Calculated properties

With r²SCAN+rVV10, we obtain for HfCl₄ adsorbate on the clean (111) surface of iridium (coverage 0.98 per nm², intact) a shortest bond from adsorbate Hf to surface Ir of 2.54 angstrom, a shortest bond from adsorbate Cl to surface Ir of 2.46 angstrom and a largest change in Hf-Cl bond length on adsorption of 0.210 angstrom.